First-principles data

We ran r²SCAN on substitutional germanium on the aluminum site (10-fold site) in Al3Hf2NiRh2Ti in Amm2, No. 38 (1 in every 9 substituted) and found that its density of states N(E) averaged over approximately E_F ± 0.4 eV is 0.430 states/eV per atom.